Formula & Symmetry & Theory & Remark & Result \\
\hline
Y4O & Pm-3m & MACE-MPA-0 (machine-learned potential) & without LO-TO splitting & highest-frequency Γ mode without LO–TO splitting 265 cm⁻¹ \\
Na2Al2Po3Te & Fmm2 & r²SCAN & - & static dielectric constant ε_0 20.2 \\